DFT results

formula, space group, system, functional, remark, result
α-ZrSi, #62, -, r2SCAN meta-GGA, -, lowest principal value of ρe-ph at 300 K from r2SCAN with any correction for spin-orbit interaction 19.03 μΩ-cm
Ca2AuN, #63, -, r2SCAN meta-GGA, -, magnetic moment per atom 0.00 μB/atom
CeOs4B4, #86, -, HSE06 hybrid DFT, -, theoretical band gap 0.00 eV
Ba2Fe2As4O11, #140, "gap: HSE06, wavelength: 589, thickness: 500", r²SCAN+U with independent particles and HSE06's gap, -, variation of the optical absorption onset with polarisation 0.25 eV; absorption coefficient at 589 nm 0.00 per μm; theoretical maximum solar cell efficiency for a film 500 nm thick 0.2 %; electronic contribution to the relative permittivity at the independent-particle level 3.76; Abbe number Vd 22.1
LiAsTeO6, #163, -, r2SCAN meta-GGA, -, magnetic moment per atom 0.00 μB/atom
Ca2As, R-3m, spin-orbit: if heavy, r2SCAN meta-GGA, -, "electron-phonon resistivity at 300 K along the direction of highest conductivity 108.87 μΩ-cm; ratio of the resistivity along the least conductive direction to that along the most conductive 2.15; phonon-limited resistivity at 77 K from the Ziman formula (r2SCAN, including any spin-orbit correction) 29.71 μΩ-cm; temperature coefficient of the phonon-limited resistivity at 300 K (r2SCAN, with any spin-orbit correction) 0.341 % per K; electron Drude lifetime τD at T = 300 K from r2SCAN, with spin–orbit correction if any 6.9 fs; unscreened free-carrier plasma energy (r2SCAN meta-GGA, any SOC correction included) 2.32 eV"
Ca2Ge, Pnma, "start: r²SCAN, carriers: holes", G0W0@r²SCAN, -, "mh* (G0W0, lightest direction) 0.17 m_0; one-shot GW effective mass of holes in the heaviest direction 2.24 m_0; assured DOS mass md* for holes from G₀W₀ 0.77 m_0; Nv*K* (holes, G_0W_0) 2.5; assured hole complexity factor (G0W0) 2.5"
VFe6Ge, #166, (01-18) surface, r2SCAN meta-GGA, -, WF 4.74 eV
Co2GeAs, P21/c, -, r2SCAN meta-GGA, -, ρ 8.53 g/cc; signed distance to the hull of all other phases (positive above) -10 meV per atom; atomization energy per atom 4.20 eV atom⁻¹; density of states at the Fermi level 0.20 per eV per atom
Mg(SCN)2, #12, (001) surface, r2SCAN meta-GGA, -, ionization potential (IP) 6.80 eV
orthorhombic ZnGeN2, #33, -, "strained cells' levels (r²SCAN, without spin-orbit coupling)", -, valence-band deformation potential 1.8 eV
KNiSbO4, #5, -, r²SCAN+U, -, average volume per atom 14.7 Å^3/atom
Ca2CoIn8, P4/mmm, -, r2SCAN meta-GGA, -, largest atomic magnetic moment 0.94 μB; magnetic polarization J 0.00 T; absolute spin polarisation at the Fermi level 0.00 %; energy gain of the FM state over the most stable alternative spin configuration -16 meV per magnetic atom
Ca2In2S5, P-3m1, -, r2SCAN meta-GGA, -, theoretical band gap 1.11 eV
PuSbTe, #129, -, r2SCAN meta-GGA, -, enthalpy of formation -1.15 eV atom⁻¹
Ba2Mg(BO3)2, R-3m, -, "a photodiode's simulation (drift-diffusion, with HSE06's gap and AMSET on r²SCAN's bands)", "for evenly absorbed light, since the calculation absorbs none", photodetector bandwidth 1.93 GHz; J_sat 939.1 A/cm²